Calculated properties

With r2SCAN+rVV10, we obtain for BiAlAg₆ [No. 25] an electronic DOS in a window of about ±0.2 eV centered on the Fermi energy of 0.267 states/eV per atom.

With PET-OMat-S (machine-learned potential), we obtain for AlSc₅N₆ [No. 12] an average volume per atom of 11.1 A^3/atom.

Calculations on a sheet of HfZrSeS3O2 (-1% biaxial strain in its plane) with GLLB-SC yield a hole effective mass m_h* harmonically averaged over directions of 0.420 m₀.

Calculations on ZrTiSe4 [P2/m] (+0.75% biaxial strain in the (100) plane) with DFT-PBEsol yield an electronic DOS in a window of about ±0.2 eV centered on the Fermi energy of 0.157 states/eV per atom.